When Zn_i near the amorphous SiO2/amorphous InGaZnO4 interface, model 2 (amorphous SiO2 layer, 0.7 Å away from interface 1, bonded to 4 oxygen atom(s) when the charge is +2 and 4 when it is 0) is calculated with HSE06 (remark: one site in one model; a metastable level; includes a wider rearrangement of the stack; not converged with the cell's size; this method missed its lab check), the E(+1/0) − E_V, with E_V of amorphous InGaZnO4 is 1.97 eV, the trap level (+1/0) below E_C of a-InGaZnO4 is 0.65 eV, the E(+1/0) − E_V, with E_V of amorphous SiO2 is 3.41 eV and the trap level (+1/0) below E_C of a-SiO2 is 4.07 eV.